First-principles data

HSE06+D3(BJ) gives VPtSe2Te2 in Cm, No. 8 (parallel spin alignment) a theoretical energy band gap of 0.00 eV.
PBEsol+DMFT gives ordered Zr1.5Ti0.5CGa in P3m1, No. 156 a theoretical energy band gap of 0.00 eV.
DFT (PBEsol) predicts that Cu2Co2TeO6 in C2/m, No. 12 has a theoretical energy band gap of 0.00 eV.
hybrid DFT (HSE06) predicts that Be8HfTi3 in Fmmm (on the lattice of Be8HfZr3) has a theoretical energy band gap of 0.00 eV.
PBEsol+DMFT predicts that YMnRh2 in P4/mmm, No. 123 has a theoretical energy band gap of 0.00 eV.
PBEsol+D3 predicts that In3Ga2AlP6 in Pm, No. 6 (applied [010]–[100] shear of +2.25%) has a theoretical energy band gap of 1.12 eV.
WC predicts that Sr2AuP in R3m, No. 160 has a theoretical energy band gap of 0.52 eV.
HSE06+D3(BJ) predicts that α-O in C2/m (started as C2/c) has a theoretical energy band gap of 4.67 eV.
hybrid DFT (HSE06) predicts that cobalt monosilicide (CoSi) in P213, No. 198 (cell parameters taken from VSi) has a theoretical energy band gap of 0.00 eV.
DFT (r2SCAN) gives gadolinium aluminum garnet (Gd3Al5O12) in Ia-3d, No. 230 a theoretical energy band gap of 4.47 eV. In experiments on Gd3Al5O12 (Ia-3d), the optical gap is 5.87 eV (garnet, UV/vis absorption).
HISS gives WTa2S2Se2Te2 in P3m1, No. 156 a theoretical energy band gap of 0.00 eV.
BEEF-vdW predicts that ordered Zr0.5Ti2.5S4 in Cmmm, No. 65 (+1.5% uniaxial strain parallel to [001]) has a theoretical energy band gap of 0.00 eV.
PBEsol+D3 predicts that Au2GaAsSe4 in I-4, No. 82 (cell parameters taken from Ag2GaAsSe4) has a theoretical energy band gap of 0.47 eV.
M06-HF gives C6H4ClNO in P21, No. 4 a theoretical energy band gap of 9.01 eV.
hybrid DFT (HSE06) predicts that Rh2CoPtAl4 in R-3m, No. 166 has a theoretical energy band gap of 0.00 eV.
hybrid DFT (HSE06) predicts that Sn5SiN8 in R-3m has a theoretical energy band gap of 1.61 eV.